{"formula": "ordered Cd₀.₈Hg₀.₂S₀.₂Se₀.₈", "sg": "R3m", "case": "-0.8% biaxial strain in the (0001) plane", "xc": "Stillinger-Weber (force field)", "lowest Γ-point phonon frequency excluding acoustic modes (imaginary reported as negative) [cm⁻¹]": 36.71}
{"formula": "monoclinic As₂Se₃", "case": "-1% uniaxial strain along [001]", "xc": "HSE06+D3(BJ)", "lowest Γ-point phonon frequency excluding acoustic modes (imaginary reported as negative) [cm⁻¹]": 24.85}
{"formula": "AsBSi₂", "sg": "I4̄2d", "xc": "PBEsol", "lowest Γ-point phonon frequency excluding acoustic modes (imaginary reported as negative) [cm⁻¹]": 143.6}
{"formula": "CdO₂Rb₂", "sg": "I4/mmm", "xc": "PBEsol+D3", "lowest Γ-point phonon frequency excluding acoustic modes (imaginary reported as negative) [cm⁻¹]": 50.22}
{"formula": "AlAs₃Ga₃N", "sg": "Amm2", "xc": "PBEsol", "lowest Γ-point phonon frequency excluding acoustic modes (imaginary reported as negative) [cm⁻¹]": 57.00}
{"formula": "Ge₂HgNiY", "sg": "I4̄m2", "case": "+0.75% biaxial strain in the (001) plane", "xc": "HISS", "lowest Γ-point phonon frequency excluding acoustic modes (imaginary reported as negative) [cm⁻¹]": 34.14}
{"formula": "Ga₂LaZn", "sg": "R3̄m", "case": "on the lattice of LaAuGa2", "xc": "PET-OMAD-S (machine-learned potential)", "lowest Γ-point phonon frequency excluding acoustic modes (imaginary reported as negative) [cm⁻¹]": 35.38}
{"formula": "InSbSeTe₂", "sg": "C2/m", "case": "+1% uniaxial strain along [010]", "xc": "MACE-MPA-0+D3(BJ) (machine-learned potential)", "lowest Γ-point phonon frequency excluding acoustic modes (imaginary reported as negative) [cm⁻¹]": 36.85}